Simulation summary

At the DFT-HSE06 level, InGaAl4P2As4 (Cm, monoclinic) ((100) plane strained biaxially by +3%) shows a theoretical Eg of 1.9 eV.
At the DFT-r2SCAN level, LaYSn2 (Amm2, orthorhombic) shows a density ρ of 6.438 g/cm³, an average nearest-neighbor distance ⟨dNN⟩ of 3.127 Å, a lattice constant a of 4.382 Å, a lattice parameter b of 4.665 Å, a lattice parameter c of 11.74 Å and an avg. NN distance at the Sn site (2 neighbors) of 3.034 Å.